With PBEsol, we obtain for Ac4O4Br3Cl (I4mm) a longitudinal speed of sound in a polycrystal of 3.694 km/s, a transverse speed of sound in a polycrystal of 2.047 km/s and an elastic Debye temperature of 241.9 K.

With PBEsol, we obtain for RbKBa6 (P-6m2) a longitudinal speed of sound in a polycrystal of 1.901 km/s, a transverse speed of sound in a polycrystal of 1.017 km/s and an elastic Debye temperature of 85.05 K.